DFT results

According to PBEsol on HSE06 geometries, a nitrogen-site vacancy in wurtzite AlN (charge +2, spin 1/2, about C3v symmetry, nucleus: Al with 4 N at 1.87 to 1.92 Å, 2.97 Å from the atom with the most spin, mean of 6 alike) (remark: the sign means little, as η is near 1) has a ²⁷Al nuclear quadrupole coupling constant (NQCC) of 3.10 MHz.

According to HSE, an oxygen self-interstitial in sapphire (Al$_{2}$O$_{3}$) (charge -1, spin 1/2, about C2 symmetry, nucleus: Al with 6 O at 1.84 to 2.06 Å, 1.84 Å from the atom with the most spin, mean of 2 alike) (remark: this charge is never the stable one) has a ²⁷Al nuclear quadrupole coupling constant (NQCC) of -8.15 MHz, an EFG asymmetry parameter η of 0.75, a spin-up minus spin-down electron count in the atom's Voronoi cell of -0.005 electrons, a s contribution to the site's PAW-sphere spin magnetisation of -0.001 electrons, a PAW-sphere p spin population of the atom of -0.003 electrons and an integrated d spin density inside the atomic PAW sphere of -0.001 electrons.